* Sr2Pt3CuSi4 (P-4m2): DFT-r2SCAN density 8.58 g/cm³, energy above competing phases 21 meV/atom, cohesive energy 5.15 eV/atom, states at Fermi level 0.41 per eV per atom